Compound & Space group & System & Method & Quadrupole coupling eQVzz/h of ⁶⁹Ga [MHz] & Net spin on the atom (in its Voronoi cell) [electrons] \\
\hline
wurtzite GaN & P6₃mc, #186 & nearest-neighbor Cd_Ga–Mg_Ga pair, charge 0, spin 1, about Cs symmetry, nucleus: Ga with 4 N at 1.92 to 1.94 Å, 1.92 Å from the atom with the most spin, mean of 2 alike & r2SCAN on HSE06 geometries & 7.24 & -0.005 \\